Relaxed structures from a DFT study of interstitial Li at the In core of the 90° Shockley partial in InP (F-43m)

They can include metastable forms and reference structures, such as a clean host or a free molecule. Learned potentials proposed many of the starting structures, and made any amorphous part.

The defect in the dipole's cell (In288LiP288, charge +1), relaxed in r2SCAN:
577
Lattice="20.4103 -20.5032 0.021 22.9027 20.5032 -0.0398 0 0 16.707" pbc="T T T"
P 11.415 -10.664 0.024
P 21.138 -7.263 0.001
P 28.302 -7.263 -0.001
In 8.948 -6.369 0.015
In 23.547 -6.399 -0.002
In 30.701 -6.429 0.022
P 30.781 -3.864 0.009
P 37.69 -3.928 0
P 8.848 -3.813 0.014
P 23.697 -3.838 -0.006
In 3.959 -2.979 0.006
In 1.099 0.428 0.002
In 8.174 0.407 0.034
P 36.875 2.938 -0.006
P 22.074 2.992 -0.011
In 24.492 3.869 -0.013
P 24.6 6.423 -0.006
P 31.883 6.364 0.04
P 17.447 6.45 0
In 19.84 7.288 -0.008
In 27.021 7.269 0
In 34.306 7.255 -0.006
P 12.647 9.798 -0.017
P 19.843 9.837 0.002
P 27.053 9.829 -0.005
In 15.043 10.632 0.029
In 22.239 10.697 -0.01
In 29.472 10.686 0.008
P 29.438 13.249 -0.014
P 22.182 13.253 -0.015
In 17.391 14.028 -0.004
In 24.586 14.106 -0.021
In 19.636 17.495 -0.031
P 3.525 -0.442 0.066
In 31.867 3.785 0.114
P 15.004 13.178 0.087
In 14.583 0.598 0.182
In 33.183 -3.085 0.289
P 33.931 -0.615 0.903
In 12.075 0.586 1.396
P 36.003 -0.627 1.743
P 12.752 -3.702 1.934
In 12.67 -6.292 2.035
P 30.053 -0.497 2.006
In 25.396 0.448 1.99
In 40.842 0.45 2.04
P 11.434 3.065 2.006
In 6.735 3.901 2.022
In 13.824 3.988 1.995
In 9.05 7.296 2.017
In 23.221 17.512 2.05
P 22.835 20.058 2.047
P 17.619 -17.505 2.089
In 20.03 -16.647 2.094
P 19.909 -14.093 2.092
P 27.076 -14.059 2.066
In 15.028 -13.264 2.098
In 22.314 -13.239 2.089
P 15.035 -10.683 2.094
P 22.284 -10.683 2.087
P 29.445 -10.671 2.073
In 31.856 -9.895 2.085
In 10.215 -9.76 2.117
In 17.463 -9.826 2.095
In 24.682 -9.82 2.086
P 31.843 -7.358 2.092
P 17.519 -7.259 2.098
P 24.72 -7.266 2.085
P 10.23 -7.171 2.104
In 19.946 -6.407 2.091
In 27.119 -6.42 2.083
P 27.227 -3.863 2.075
P 5.218 -3.816 2.107
P 20.103 -3.845 2.095
In 36.513 -3.14 2.103
In 15.29 -2.953 2.051
In 22.528 -2.968 2.078
In 29.623 -3.037 2.093
In 7.639 -2.92 2.138
P 15.942 -0.466 2.084
P 22.955 -0.428 2.056
In 4.766 0.431 2.131
In 18.313 0.423 2.1
P 4.379 2.976 2.068
P 18.506 2.982 2.078
P 25.711 2.995 2.062
In 35.543 3.724 2.08
In 28.166 3.828 2.073
In 20.905 3.858 2.083
P 35.506 6.321 2.069
P 21.006 6.413 2.085
P 28.244 6.396 2.082
P 13.847 6.503 2.076
In 30.677 7.244 2.133
In 16.259 7.279 2.087
In 23.408 7.283 2.084
P 16.247 9.818 2.114
P 23.436 9.842 2.082
P 30.706 9.826 2.097
In 18.64 10.668 2.092
In 25.847 10.7 2.082
P 18.584 13.218 2.094
P 25.81 13.261 2.072
In 20.971 14.089 2.076
In 28.225 14.127 2.077
P 20.834 16.644 2.058
In 34.224 -6.537 2.222
P 7.224 -0.381 2.247
P 33.033 2.887 2.251
P 34.164 -4 2.41
In 32.354 0.419 2.653
P 12.347 -0.38 3.859
In 28.833 0.431 4.038
In 37.081 0.429 3.993
In 11.635 -2.883 4.092
P 26.45 -0.439 4.129
P 39.559 -0.437 4.057
Li 12.505 2.151 4.057
P 14.914 2.953 4.115
P 36.846 2.972 4.15
P 7.845 3.092 4.139
In 39.285 3.841 4.131
In 10.187 4.001 4.109
P 10.247 6.518 4.117
P 24.433 16.648 4.143
In 19.635 17.528 4.134
P 21.222 -17.518 4.181
In 23.618 -16.657 4.183
P 16.273 -14.102 4.18
P 23.501 -14.105 4.178
In 18.694 -13.247 4.179
In 25.892 -13.247 4.171
P 11.42 -10.676 4.195
P 18.676 -10.687 4.177
P 25.851 -10.697 4.173
In 28.245 -9.868 4.167
In 13.833 -9.766 4.173
In 21.089 -9.832 4.176
P 21.141 -7.273 4.174
P 28.247 -7.328 4.173
P 13.861 -7.178 4.152
In 30.659 -6.59 4.187
In 16.314 -6.371 4.182
In 23.545 -6.403 4.171
In 9.03 -6.235 4.195
P 30.641 -4.068 4.166
P 37.701 -3.902 4.205
P 16.437 -3.805 4.189
P 23.689 -3.847 4.166
P 9.061 -3.62 4.201
In 3.932 -2.991 4.185
In 18.908 -2.97 4.177
In 26.093 -2.985 4.161
P 3.53 -0.448 4.176
P 19.375 -0.437 4.233
In 14.816 0.318 4.19
In 1.125 0.434 4.152
In 21.807 0.437 4.175
P 22.09 2.989 4.164
P 29.358 2.95 4.183
In 17.329 3.838 4.159
In 24.509 3.86 4.154
P 17.403 6.392 4.178
P 24.618 6.422 4.164
P 31.879 6.355 4.244
In 34.309 7.239 4.164
In 12.654 7.298 4.167
In 19.806 7.25 4.172
In 27.037 7.285 4.167
P 12.64 9.833 4.173
P 19.826 9.805 4.177
P 27.081 9.854 4.165
In 15.05 10.62 4.211
In 22.222 10.678 4.171
In 29.502 10.736 4.176
P 22.171 13.235 4.164
P 29.509 13.319 4.16
In 17.393 14.046 4.189
In 24.573 14.093 4.158
In 31.851 3.776 4.334
P 15.024 13.156 4.265
In 8.321 0.575 4.377
In 32.926 -3.123 4.489
P 32.254 -0.634 5.129
In 10.765 0.508 5.711
P 30.175 -0.63 5.949
P 36.12 -0.5 6.138
In 40.812 0.434 6.147
P 11.416 3.022 6.147
In 29.583 -3.124 6.239
In 25.367 0.462 6.246
In 20.894 3.843 6.246
In 28.131 3.859 6.245
P 13.834 6.426 6.238
In 9.051 7.292 6.228
P 25.8 13.243 6.244
In 20.97 14.095 6.249
In 28.214 14.103 6.242
P 20.83 16.654 6.226
In 23.217 17.523 6.228
P 22.843 20.073 6.194
P 17.595 -17.516 6.262
In 20.013 -16.66 6.268
P 19.898 -14.103 6.27
P 27.076 -14.065 6.273
In 15.07 -13.22 6.269
In 22.305 -13.25 6.269
P 15.051 -10.653 6.257
P 22.275 -10.692 6.267
P 29.446 -10.67 6.261
In 31.851 -9.873 6.288
In 10.217 -9.765 6.282
In 17.479 -9.816 6.264
In 24.672 -9.829 6.259
P 17.531 -7.256 6.257
P 24.706 -7.276 6.262
P 31.843 -7.335 6.299
P 10.23 -7.176 6.28
In 19.955 -6.406 6.261
In 27.107 -6.449 6.265
In 12.669 -6.298 6.262
P 20.11 -3.85 6.255
P 27.191 -3.896 6.261
P 5.195 -3.846 6.264
P 12.742 -3.704 6.27
In 22.533 -2.977 6.257
In 36.504 -3.048 6.277
In 7.604 -2.926 6.27
In 15.26 -2.933 6.308
P 6.975 -0.436 6.324
P 22.961 -0.439 6.262
In 4.605 0.424 6.301
In 18.152 0.427 6.313
P 4.37 2.982 6.259
P 18.482 2.976 6.254
P 25.692 3.006 6.253
In 35.636 3.847 6.28
In 6.737 3.89 6.264
In 13.837 3.884 6.258
P 21 6.402 6.258
P 28.234 6.418 6.263
P 35.555 6.407 6.255
In 16.236 7.253 6.273
In 23.405 7.269 6.251
In 30.664 7.27 6.308
P 16.24 9.798 6.297
P 23.433 9.828 6.256
P 30.701 9.843 6.271
In 18.635 10.651 6.266
In 25.844 10.684 6.253
P 18.591 13.2 6.266
In 34.235 -6.527 6.368
P 15.694 -0.396 6.437
P 33.217 2.942 6.433
P 34.188 -3.984 6.486
In 33.842 0.467 6.824
P 10.55 -0.458 8.079
In 29.133 0.438 8.192
In 37.357 0.406 8.17
In 25.887 -13.2 8.348
P 25.87 -10.652 8.349
In 28.272 -9.815 8.349
P 13.892 -7.226 8.326
P 23.697 -3.838 8.349
In 26.103 -2.959 8.343
In 11.268 -2.929 8.273
P 39.742 -0.453 8.281
P 26.648 -0.432 8.26
In 21.781 0.442 8.331
P 36.875 2.938 8.347
P 7.932 2.979 8.318
P 22.073 2.991 8.34
P 29.392 2.979 8.311
P 15.01 3.097 8.344
In 10.284 3.897 8.286
In 24.491 3.868 8.339
In 39.288 3.855 8.325
P 10.257 6.439 8.293
P 24.6 6.422 8.347
In 12.655 7.257 8.331
In 19.837 7.286 8.349
In 34.306 7.254 8.347
P 12.647 9.794 8.338
P 27.052 9.828 8.348
In 22.237 10.696 8.344
P 29.436 13.247 8.34
P 22.181 13.252 8.339
In 24.585 14.105 8.333
P 24.449 16.661 8.316
In 19.635 17.495 8.323
P 21.211 -17.521 8.358
In 23.605 -16.656 8.364
P 16.277 -14.089 8.362
P 23.506 -14.098 8.357
In 18.698 -13.237 8.361
P 11.415 -10.665 8.376
P 18.673 -10.676 8.358
In 13.841 -9.798 8.351
In 21.088 -9.824 8.356
P 21.138 -7.263 8.355
P 28.301 -7.263 8.355
In 8.946 -6.373 8.372
In 16.336 -6.404 8.352
In 23.546 -6.399 8.353
In 30.701 -6.429 8.376
P 16.491 -3.85 8.352
P 30.781 -3.864 8.362
P 37.69 -3.929 8.353
P 8.846 -3.817 8.371
In 3.957 -2.98 8.362
In 18.937 -2.99 8.351
P 19.38 -0.457 8.351
P 3.522 -0.443 8.423
In 1.097 0.427 8.357
In 8.157 0.403 8.403
In 17.386 3.906 8.35
P 17.443 6.446 8.358
P 31.883 6.363 8.393
In 27.02 7.268 8.353
P 19.841 9.835 8.357
In 15.042 10.63 8.386
In 29.471 10.684 8.362
P 15.004 13.176 8.441
In 17.39 14.027 8.35
In 14.544 0.584 8.548
In 31.867 3.784 8.467
In 33.183 -3.085 8.642
P 33.931 -0.615 9.256
In 12.062 0.591 9.826
P 36.003 -0.628 10.097
P 12.756 -3.724 10.287
In 25.396 0.448 10.344
P 17.619 -17.505 10.444
In 20.03 -16.647 10.449
P 19.909 -14.094 10.446
P 27.081 -14.06 10.417
In 22.315 -13.24 10.445
P 15.034 -10.684 10.446
P 22.284 -10.684 10.441
P 29.449 -10.684 10.427
In 31.856 -9.896 10.441
In 17.462 -9.827 10.449
In 24.682 -9.821 10.441
P 31.843 -7.36 10.445
P 24.72 -7.267 10.439
In 19.945 -6.407 10.446
In 27.119 -6.421 10.439
In 12.672 -6.304 10.386
P 27.228 -3.863 10.429
In 22.527 -2.968 10.433
In 29.623 -3.037 10.447
In 15.283 -2.932 10.413
P 30.053 -0.497 10.359
P 22.956 -0.428 10.412
In 40.841 0.45 10.394
P 4.39 2.978 10.423
P 11.432 3.036 10.361
P 18.512 2.982 10.434
P 25.711 2.995 10.414
In 35.542 3.724 10.434
In 28.165 3.828 10.425
In 6.751 3.898 10.385
In 13.792 3.947 10.403
In 20.905 3.857 10.435
P 35.506 6.321 10.423
P 21.007 6.412 10.438
P 28.243 6.394 10.435
P 13.844 6.477 10.434
In 9.062 7.279 10.38
In 16.249 7.269 10.447
In 23.408 7.283 10.438
P 23.436 9.841 10.436
In 18.637 10.665 10.447
In 25.847 10.699 10.436
P 18.583 13.216 10.448
P 25.809 13.26 10.426
In 20.969 14.087 10.43
In 28.224 14.126 10.432
P 20.834 16.643 10.412
In 23.22 17.511 10.404
P 22.834 20.057 10.402
In 15.027 -13.264 10.452
In 10.213 -9.763 10.47
P 17.518 -7.26 10.454
P 10.23 -7.176 10.457
P 5.217 -3.817 10.461
P 20.103 -3.846 10.451
In 36.512 -3.14 10.456
In 7.639 -2.92 10.498
P 15.911 -0.444 10.466
In 4.766 0.431 10.489
In 18.285 0.425 10.459
In 30.677 7.242 10.486
P 16.245 9.811 10.468
P 30.705 9.823 10.45
In 34.224 -6.538 10.576
P 7.219 -0.382 10.616
P 33.032 2.887 10.605
P 34.164 -4 10.763
In 32.354 0.418 11.006
P 12.327 -0.424 12.211
In 37.08 0.429 12.346
In 11.639 -2.889 12.442
P 39.559 -0.437 12.411
In 28.834 0.431 12.391
P 21.226 -17.518 12.534
In 23.625 -16.659 12.536
P 16.272 -14.102 12.534
P 23.505 -14.106 12.532
In 18.694 -13.247 12.533
In 25.898 -13.25 12.524
P 11.42 -10.678 12.549
P 18.676 -10.688 12.531
P 25.853 -10.699 12.526
In 28.249 -9.873 12.52
In 13.833 -9.769 12.527
In 21.089 -9.832 12.529
P 21.14 -7.273 12.528
P 28.248 -7.332 12.526
P 13.861 -7.183 12.507
In 30.659 -6.591 12.539
In 16.312 -6.368 12.536
In 23.545 -6.404 12.524
In 9.028 -6.239 12.548
P 30.641 -4.068 12.519
P 16.434 -3.803 12.543
P 23.689 -3.847 12.519
In 3.933 -2.991 12.539
In 18.903 -2.967 12.531
In 26.093 -2.984 12.514
P 3.528 -0.448 12.532
P 26.451 -0.438 12.483
In 1.125 0.435 12.507
In 14.723 0.398 12.543
In 21.801 0.438 12.528
P 14.93 2.971 12.468
P 22.093 2.989 12.516
P 29.357 2.95 12.537
P 36.845 2.972 12.503
P 7.876 3.105 12.493
In 17.319 3.835 12.513
In 39.284 3.842 12.484
In 10.264 3.94 12.462
In 24.51 3.86 12.507
P 17.411 6.392 12.532
P 24.618 6.422 12.517
P 10.258 6.48 12.47
In 34.308 7.238 12.518
In 12.653 7.294 12.519
In 19.807 7.253 12.525
In 27.037 7.284 12.52
P 12.641 9.831 12.526
P 19.828 9.808 12.53
P 27.08 9.852 12.519
In 22.224 10.68 12.524
In 29.501 10.734 12.529
P 22.172 13.236 12.517
P 29.507 13.316 12.513
In 17.393 14.046 12.542
In 24.574 14.094 12.512
P 24.433 16.649 12.496
In 19.635 17.528 12.488
P 37.701 -3.903 12.558
P 9.063 -3.63 12.554
P 19.37 -0.436 12.584
P 31.878 6.354 12.598
In 15.05 10.618 12.564
P 15.025 13.156 12.618
In 8.347 0.587 12.735
In 31.85 3.775 12.687
In 32.926 -3.123 12.843
P 32.254 -0.634 13.482
In 10.836 0.583 13.992
P 30.176 -0.63 14.303
P 36.12 -0.5 14.491
In 40.812 0.435 14.501
P 11.439 3.03 14.525
P 22.842 20.073 14.548
P 17.596 -17.516 14.615
In 20.013 -16.66 14.619
P 19.899 -14.103 14.623
P 27.081 -14.066 14.627
In 22.307 -13.25 14.62
In 15.069 -13.219 14.623
P 15.05 -10.652 14.613
P 22.276 -10.692 14.62
P 29.449 -10.68 14.612
In 31.851 -9.872 14.638
In 10.216 -9.766 14.636
In 17.478 -9.817 14.617
In 24.673 -9.83 14.611
P 17.531 -7.257 14.608
P 24.706 -7.276 14.615
P 10.23 -7.179 14.633
In 19.955 -6.406 14.614
In 27.108 -6.449 14.616
In 12.67 -6.302 14.617
P 20.109 -3.85 14.606
P 27.191 -3.896 14.614
P 5.198 -3.845 14.617
P 12.742 -3.716 14.623
In 29.583 -3.124 14.592
In 22.533 -2.977 14.609
In 36.504 -3.047 14.63
In 7.608 -2.923 14.617
P 22.962 -0.439 14.612
In 25.367 0.463 14.599
P 4.38 2.983 14.611
P 18.494 2.977 14.602
P 25.691 3.007 14.608
In 20.9 3.844 14.599
In 35.635 3.847 14.633
In 6.75 3.889 14.607
In 13.824 3.866 14.56
In 28.131 3.859 14.599
P 13.838 6.418 14.588
P 21.003 6.403 14.61
P 28.233 6.418 14.617
P 35.554 6.407 14.609
In 9.063 7.279 14.568
In 16.234 7.252 14.619
In 23.407 7.271 14.604
P 16.242 9.798 14.649
P 23.434 9.83 14.609
P 30.7 9.842 14.625
In 18.636 10.651 14.618
In 25.845 10.684 14.606
P 18.591 13.201 14.62
P 25.801 13.244 14.597
In 20.97 14.096 14.602
In 28.215 14.105 14.594
P 20.83 16.654 14.58
In 23.218 17.523 14.581
P 31.843 -7.334 14.652
In 34.235 -6.527 14.721
In 15.249 -2.919 14.652
P 6.985 -0.434 14.67
In 4.615 0.425 14.652
In 18.136 0.431 14.656
In 30.664 7.269 14.662
P 34.189 -3.984 14.84
P 15.674 -0.382 14.762
P 33.217 2.942 14.786
In 33.842 0.466 15.178
P 10.559 -0.444 16.37
In 29.133 0.438 16.545
In 37.357 0.406 16.524
In 11.266 -2.913 16.61
P 39.742 -0.453 16.635
P 26.648 -0.432 16.613
In 10.275 3.907 16.596
P 21.211 -17.521 16.71
In 23.605 -16.656 16.711
P 16.277 -14.089 16.716
P 23.506 -14.098 16.709
In 18.698 -13.237 16.714
In 25.887 -13.2 16.696
P 18.674 -10.676 16.711
P 25.871 -10.652 16.702
In 13.84 -9.796 16.708
In 21.088 -9.824 16.708
In 28.272 -9.815 16.694
P 13.891 -7.223 16.686
In 16.336 -6.404 16.701
P 16.491 -3.85 16.691
In 18.937 -2.99 16.701
In 26.103 -2.959 16.695
P 19.38 -0.455 16.69
In 21.783 0.442 16.679
P 7.93 2.982 16.678
P 29.392 2.979 16.665
P 15.021 3.108 16.665
In 17.398 3.911 16.69
In 39.288 3.855 16.678
P 10.256 6.447 16.654
In 12.656 7.262 16.667
P 24.451 16.662 16.669
